Calculated properties

1. LaYTe3 in Cmcm: r2SCAN+rVV10 u$_{rms}$(Te) along a at 298 K 0.100 Å, root-mean-square displacement of tellurium atoms along b at 298 K 0.107 Å, Te c-axis RMS displacement at 298 K 0.115 Å
2. FeSeS in Pmn2$_{1}$: DFT (r2SCAN) u$_{rms}$(Fe) along a at 298 K 0.055 Å, root-mean-square displacement of iron atoms along b at 298 K 0.053 Å, Fe c-axis RMS displacement at 298 K 0.052 Å, u$_{rms}$(Se) along a at 298 K 0.057 Å, root-mean-square displacement of selenium atoms along b at 298 K 0.057 Å, Se c-axis RMS displacement at 298 K 0.054 Å